DFT results

r²SCAN+rVV10 predicts that N$_2$ at the mono-H-terminated Si(110) surface, one H per topmost Si (molecularly adsorbed at 0.80 per nm²) has a net Bader charge on the adsorbate of -0.01 e and a vacuum level shift on adsorption of -0.01 eV. HSE06 hybrid DFT predicts that Os$_{\mathrm{Si}}$ in quartz (SiO$_2$) in P3$_2$21 (μ$_{tot}$(q = -1) = 3 μB, μ$_{tot}$(q = -2) = 2 μB, q = -2 in a metastable atomic configuration) (remark: such values missed their lab check) has a relaxation energy (charge -1, from the geometry of charge -2) of 1.25 eV, a Huang Rhys factor (charge -1, from the geometry of charge -2) of 39, an effective phonon energy (charge -1, along the -1/-2 configuration coordinate) of 25 meV, a relaxation energy (charge -2, from the geometry of charge -1) of 1.07 eV, a Huang Rhys factor (charge -2, from the geometry of charge -1) of 33 and an effective phonon energy (charge -2, along the -1/-2 configuration coordinate) of 25 meV. LAK gives HfB$_{12}$ in Fm$\bar{3}$m (r²SCAN geometry) a ballistic conductance per area (across the (001) plane) of 0.508 ×10¹⁵ S/m², a ballistic conductance per area (across the (110) plane) of 0.582 ×10¹⁵ S/m² and a ballistic conductance per area (across the (111) plane) of 0.602 ×10¹⁵ S/m². harmonic transition-state theory on r²SCAN+rVV10//rev-vdW-DF2 gives dissociation of adsorbed SiH$_2$I into SiH$_2$* and I* on Si-terminated TaSi$_2$(10$\bar{1}$2) (remark: the same calculation in rev-vdW-DF2 missed its lab check on barriers) a log10 of the forward rate constant in s⁻¹ (200 °C) of 9.9, a log10 of the forward rate constant in s⁻¹ (300 °C) of 10.4 and a log10 of the forward rate constant in s⁻¹ (400 °C) of 10.7. HSE06 hybrid DFT predicts that a Si atom (bonded to 3 O at 1.62 to 1.64 Å and 1 Si at 2.43 Å; 5.8 Å from the defect's centre; 1.4 Å into the amorphous SiO2 from the interface) at a regular Si-Si bond with added H (charge +1; 1.1 Å into the Si from the interface) in a stack of model 3 of the SiO$_2$/Si(001) interface (remark: one small model of the interface; the named bond stays whole, and another breaks) has an intrinsic-atomic-orbital (IAO) charge of Si (ground state) of 1.50 e. harmonic transition-state theory on r²SCAN+rVV10//rev-vdW-DF2 predicts that the reaction HCl* + O* → OH* + Cl* on Al/Sc-terminated Al$_3$Sc(111) (remark: the same calculation in rev-vdW-DF2 missed its lab check on barriers) has a log10 of the forward rate constant in s⁻¹ (200 °C, per site at unit coverages) of 10.0, a log10 of the forward rate constant in s⁻¹ (300 °C, per site at unit coverages) of 10.2, a log10 of the forward rate constant in s⁻¹ (400 °C, per site at unit coverages) of 10.3 and a log10 of the backward rate constant in s⁻¹ (300 °C, per site at unit coverages) of 5.7. rev-vdW-DF2 gives an isolated Ge atom on a single MoS$_2$ layer (remark: not checked against measurements; functionals disagree on its spin) an adsorption energy from the free atom (negative if bound) of -1.347 eV. LAK + Boltzmann transport with a constant relaxation time gives W$_3$Ni$_2$N in P4$_1$32 (r²SCAN geometry) (remark: the same calculation in r2SCAN missed its lab check on Hall coefficients for a constant mean free path) an ordinary weak-field Hall coefficient at 295 K (negative if electron-like) of 5.33 ×10⁻¹⁰ m³/C. r²SCAN+rVV10 gives a freestanding (001)-oriented HfO$_2$ thin film 6 cation layers thick, cut from the ferroelectric orthorhombic Pca2_1 phase (polar axis: c, biaxial strain: +3%, adsorbates per 28 Å² cell: 1 OH⁻ (positive face) + 1 H⁺ (negative face)) (remark: not checked against measurements) a mean cation Bader charge in cation layer 1 (counted from the polarization's positive face) of 2.63 e, a mean cation Bader charge in cation layer 2 (counted from the polarization's positive face) of 2.67 e, a mean cation Bader charge in cation layer 3 (counted from the polarization's positive face) of 2.67 e, a mean cation Bader charge in cation layer 4 (counted from the polarization's positive face) of 2.67 e, a mean cation Bader charge in cation layer 5 (counted from the polarization's positive face) of 2.66 e and a mean cation Bader charge in cation layer 6 (counted from the polarization's positive face) of 2.62 e. rev-vdW-DF2 predicts that the reaction Ru(Me-amd)2(CO)2* + O* → Ru(CH3NC(CH2)NCH3)(Me-amd)(CO)2* + OH* on Ru(10-11) (Me-amd: N,N'-dimethylacetamidinate) (remark: the barrier may be too low, as DFT didn't follow the whole path) has a C-H distance in the transition state (breaking bond) of 1.50 Å, a H-O distance in the transition state (forming bond) of 1.16 Å, a magnitude of the transition state's imaginary frequency (rigid slab) of 988 cm-1, a net Bader charge on the adsorbate in the transition state of -1.60 e and a zero-point correction to the forward barrier of -0.09 eV. RPBE on r²SCAN geometries gives silver in place of an tantalum atom in amorphous TaB$_2$ (averaged over sites) (remark: not checked against measurements; a learned potential made the glass; some hops end in hardly any well; some hops differ from the host atom's; sites were chosen for an easy hop of the host's atom) an activation energy of the vacancy hop relative to Ta's own (barrier difference less binding) of -1.95 eV. r2SCAN meta-GGA gives the H$_{\mathrm{i}}$–Si$_{\mathrm{Zr}}$ pair in m-ZrO$_2$ (charge state +1) (remark: such values missed their lab check) an initial-state O 1s binding-energy shift from the perfect crystal (one atom 3.2 Å from the defect's centre) of 0.22 eV, an initial-state O 1s binding-energy shift from the perfect crystal (one atom 3.5 Å from the defect's centre) of 0.25 eV and an initial-state O 1s binding-energy shift from the perfect crystal (one atom 4.0 Å from the defect's centre) of 0.52 eV.